Simulation summary

Crystal & Symmetry & System & Functional & Result \\
\hline
ScZr3Sb2Te2 & P-3m1 & no spin & r2SCAN+rVV10 & ρ$_{calc}$ 6.78 g/cc; cohesive energy 5.05 eV atom⁻¹; density of states at the Fermi level 0.848 per eV per atom \\
TaSn$_2$Pb$_4$AsO$_{13}$ & No. 5 & temperature: 300 & Boltzmann equation in r2SCAN & r2SCAN BTE lattice thermal conductivity at 300 K, averaged over x, y and z 0.96 W/m-K; lattice contribution to the thermal conductivity along the least conducting axis at 300 K, calculated by solving the BTE with the r²SCAN functional 0.90 W/m-K; ratio of κ$_L$ in the most conductive direction to that in the least conductive at 300 K (Boltzmann transport, r²SCAN) 1.12; mean ratio of phonon line width to phonon frequency at 300 K (DFT-BTE, r2SCAN) 6.82 %; off-diagonal fraction κ$_{OD}$/κ$_L$ at 300 K (BTE, r2SCAN) 71.58 % \\
Li3La3Bi4 & I-43d & (100) surface & r2SCAN & surface energy γ 0.6 J m-2 \\
La$_4$BaSi$_3$O$_{13}$ & No. 173 & - & r2SCAN & bulk modulus B 121 GPa \\
K2RuSnH6 & Fm-3m & - & r2SCAN & ρ$_{calc}$ 4.00 g/cc; formation energy with respect to competing phases 207 meV atom⁻¹; cohesive energy 2.59 eV atom⁻¹ \\
Al$_4$Co$_2$Mn & No. 166 & - & r2SCAN & ρ$_{calc}$ 5.05 g/cc; formation energy with respect to competing phases 22 meV atom⁻¹; cohesive energy 4.27 eV atom⁻¹; density of states at the Fermi level 0.33 per eV per atom \\
Nb$_2$SrO$_6$(101) slab & No. 14 & - & r2SCAN & surface energy γ 1.0 J m-2 \\
ordered AlSb$_{0.5}$As$_{0.5}$(211) slab & No. 122 & - & r2SCAN+rVV10 & surface energy γ 0.9 J m-2 \\